Computed values

| crystal | case | method | remark | solute segregation energy to the lowest-energy site from a substitutional site in bulk Rh (negative if bound) [eV] |
|---|---|---|---|---|
| fcc Rh Σ3(112)[1-10] symmetrical tilt grain boundary with Ta solute | solute coverage of one atom per 0.71 nm² | PBEsol | the same calculation in r2SCAN missed its lab check | 0.08 |